DFT results

[r2SCAN+U] Rb2LiNpCl6 in C2/m: computed min. direct gap = 2.82 eV, computed energy gap including spin-orbit interaction = 2.58 eV
[r²SCAN] ScRu4Sn6 in I-42m: absorptive part ε2 of the interband dielectric function averaged from 800 to 2500 nm = 19
[r²SCAN] calcium tin sulfide Ca₂SnS₄ in Pbam, #55: computed minimum direct band gap with spin-orbit coupling = 1.21 eV
[r²SCAN] SrCuAl intermetallic in C2/m, #12: real dielectric function ε1(633 nm) = -8.0, ε″(633 nm) = 14
[HSE] TaMnIrGa in F-43m: computed min. direct gap = 1.90 eV, computed energy gap including spin-orbit interaction = 0.90 eV, computed minimum direct band gap with spin-orbit coupling = 1.75 eV
[r²SCAN] Ti2WGe2 in P4/mbm: Im ε_inter at ħω = 3 eV = 16, Im ε_inter at ħω = 5 eV = 11
[HSE] Na6CoBr8 in R-3m: computed min. direct gap = 4.00 eV
[r2SCAN+SOC] BeAlH5 in P21: r2SCAN+SOC band gap = 4.25 eV
[r²SCAN] rubidium strontium scandium fluoride RbSrScF₆ in Imma, #74: occupation n_4p per Rb atom = 6.0, DOS-weighted average of E − E_VBM over occupied Rb 4p states = -6.74 eV, occupation n_3d per Sc atom = 1.0, DOS-weighted average of E − E_VBM over occupied Sc 3d states = -2.27 eV, occupation n_2p per F atom = 5.7, DOS-weighted average of E − E_VBM over occupied F 2p states = -1.28 eV
[r²SCAN] Sc₂AuAl₃ intermetallic in Pmm2, #25: density of states at the Fermi level with spin-orbit coupling = 0.56 per eV per atom
[r2SCAN+rVV10 shifted to the HSE06 gap] C₁₀H₁₄Cl₄CoN₄ in C2/c, #15: refractive index at 589 nm for light polarized at 28° to a = 1.61, refractive index along the b axis at 589 nm = 1.76, refractive index at 589 nm at 21° to the c axis = 1.81
[r²SCAN] americium titanium oxide AmTi₂O₆ in C2/m, #12: mean atoms-in-molecules (AIM) basin volume for Am = 15.5 Å³, mean atoms-in-molecules (AIM) basin volume for Ti = 7.0 Å³, mean atoms-in-molecules (AIM) basin volume for O = 13.5 Å³
[r2SCAN+U shifted to the HSE06 gap] Tl₂UBr₄F₂ in C2/m, #12: long-wavelength index of refraction = 1.92, ion-clamped dielectric constant = 3.67, RI at 589 nm = 1.96, optical birefringence (λ → ∞) = 0.117, optical birefringence at 589 nm = 0.132, reciprocal dispersive power = 28
[r²SCAN] In₂Ga₄Bi intermetallic in P2/m, #10: spectral width of the hyperbolic regime = 0.00 eV, absorptive part ε2 of the interband dielectric function averaged from 800 to 2500 nm = 83
[r²SCAN] HfNbPd in P4/nmm: Im ε_inter at ħω = 0.5 eV = 76, Im ε_inter at ħω = 0.75 eV = 51, Im ε_inter at ħω = 1 eV = 38, Im ε_inter at ħω = 1.25 eV = 31, Im ε_inter at ħω = 1.5 eV = 25, Im ε_inter at ħω = 2 eV = 20
[r²SCAN] Zr₄FeAg intermetallic in P4/mcc, #124: electronic density of states at the Fermi level N(EF) = 0.77 per eV per atom
[r²SCAN] full-Heusler Co₂FeSi: ⟨q_Bader⟩(Co) = -0.27 e, ⟨q_Bader⟩(Fe) = 0.48 e, ⟨q_Bader⟩(Si) = 0.06 e
[r²SCAN] BiZnVO5 in P21/c: formation enthalpy = -1.99 eV atom⁻¹
[r2SCAN+U] gadolinium magnesium cobalt oxide Gd₂MgCoO₆ in R-3, #148: Weiss temperature θW = -7.9 K
[r²SCAN] Na₂BaCd₂Sn₂ intermetallic in R-3m, #166: abs. cross section per particle volume (small sphere in water, 400–700 nm) = 12 μm²/μm³, abs. cross section per particle volume (small sphere in water, 700–1350 nm) = 3.8 μm²/μm³
[r2SCAN+SOC] 2H-YCuO₂ in P6₃/mmc, #194: r2SCAN+SOC band gap = 2.94 eV [measured: YCuO2 (phase not stated): optical gap = 3.5 eV]
[r²SCAN] Cu₂Zn₃ intermetallic in P-3m1, #164: Cu 3d partial density of states at the Fermi level per eV per Cu atom = 0.070, Zn 3d partial density of states at the Fermi level per eV per Zn atom = 0.008
[r²SCAN] Na₄AuTl intermetallic in Fmmm, #69 (remark: metallic, and in good metals electrons carry most of the heat): ratio of bulk modulus to shear modulus = 2.75, longitudinal elastic wave velocity (vl) = 2.45 km/s, speed of sound (transverse waves) = 1.21 km/s, average acoustic velocity = 1.36 km/s, ΘD = 136 K, minimum phonon thermal conductivity = 0.31 W m-1 K-1
[r²SCAN] lithium platinum indium oxide Li₃PtIn₃O₈ in R-3m, #166: splitting of the top two valence bands = 0.00 eV